First-principles data

Crystal	Symmetry	Case	Theory	Result
gamma-caesium lead iodide	-	-2.4% strain along [100], no Poisson relaxation	HSE06	lowest ω_opt(Γ) (< 0 if imaginary) 15.67 cm^-1
FrCsPb2F6	Fm-3m	(111) plane strained biaxially by -1.6%	B3LYP	calculated smallest direct gap 4.400 eV; E(ε) − E(0) 1.950 meV/atom; average in-plane stress (tensile positive) -0.814 GPa
K3NaS4O10	Pm	-	PBEsol	average volume per atom 16.6 Å³ per atom
CdTiSeO6	P312	-	MACE-MPA-0 (machine-learned potential)	formation energy -1.67 eV/atom
La2Rh2Au	P2/m	-	mBEEF	density of states within about 0.4 eV of the Fermi energy 0.579 states/eV per atom
Ti6C3N2	C2/m	-	vdW-DF2	density of states within about 0.4 eV of the Fermi energy 0.403 states/eV per atom
wurtzite BeSe	P63mc	+3% shear strain between [1-100] and [11-20]	PBEsol	E(ε) − E(0) 2.545 meV/atom; τ 1.606 GPa
zinc carbodiimide (ZnCN2)	R-3m	(11-20) plane strained biaxially by -0.8%	PBEsol+U	E(ε) − E(0) 1.502 meV/atom; average in-plane stress (tensile positive) -2.590 GPa
BeGeN2	I-42d	-	AFQMC	energy of cohesion 5.090 eV/atom
Ti2Mo2Cu	I4/mmm	-	PBEsol	lowest ω_opt(Γ) (< 0 if imaginary) 130.9 cm^-1
La4N2O3	C2/m	-	PBEsol	low-frequency dielectric constant 30.1
PtNi2Si4	R-3m	at 3 gigapascals	r2SCAN	calculated E_gap 0.00 eV